hexagonal Sc6AsTe2 (P-62m), no spin
functional: DFT (r2SCAN)
bulk modulus B: 82 GPa

rhombohedral LiCaH3 (R-3c)
functional: DFT (r2SCAN)
bulk modulus B: 38 GPa